Calculations on a surface Al atom (bonded to 6 Ni and 4 Al, and to F of the adsorbate; 0.1 Å above the adsorbate-free surface's top heavy atom) beside reacted WF6 (split into F5W (on Al and Ni) and F (on Al)) on bare NiAl(110) (coverage 1.08 per nm²) with r2SCAN+rVV10 (remark: other products may be lower) yield a length of the shortest aluminum–nickel bond of 2.46 Å, a longest Al–Ni bond length of 2.62 Å, a d<sub>min</sub>(Al–Al) of 2.82 Å, a longest Al–Al bond length of 2.99 Å and a bond length between surface Al and adsorbate F of 1.82 Å.